Calculated properties

r²SCAN with a full core hole gives an O atom (of a hydroxyl; neighbours Ga at 1.92 Å (which has 4 O), In at 2.21 Å (6 O), Zn at 2.29 Å (5 O); H at 0.982 Å; 0.98 Å from the defect) at interstitial H (charge +1; as a hydroxyl; nearest metals Zn at 2.2 Å, Ga at 2.3 Å, In at 2.4 Å, In at 2.6 Å and Zn at 2.7 Å) in amorphous InGaZnO4 (1 eV broadening, energy scale calibrated to ZnO's measured peak) (remark: not checked against measurements; a learned potential made the glass) an O K-edge absorption intensity at the top of peak 1 of 2 (as a cross section) of 1.34 Mb and a peak absorption cross section at the oxygen K edge (2nd peak out of 2) of 0.95 Mb. r²SCAN+rVV10 gives the band of the symmetric Mo-Cl stretch of Cl bonded to Mo (one mode per cell) at the reacting site before the step O-MoCl4* + H2O → O-MoCl3(OH)* + HCl (earlier: MoCl5 binds at O-H and loses Cl as HCl) on (101) surface of α-cristobalite SiO2 with 4.9 Q³ silanols/nm² (cell covering 1.6 square nanometres) (remark: not checked against measurements; less sure, as it couples to atoms that were held) an infrared band strength per cell for out-of-plane polarisation of 19 km/mol.